First-principles data

We ran DFT-HSE06 on S_O (next to 1 Sc and 2 Ta) in O4ScTa [P21/c, no. 14] (1 in 24) and found that its calculated maximum bandgap in the neighbourhood of the Fermi energy is 3.448 eV and its calculated energy gap between occupied and unoccupied states is 3.448 eV.

We ran DFT (LDA) on neutral v_Pb (site 2 of 4) in HgPb7Te8 [Pmmm, no. 47] (32-atom cell, from the pure elements) (remark: doubtful: it includes the strain energy of another functional's geometry) and found that its defect formation enthalpy ΔHf is 2.2 eV.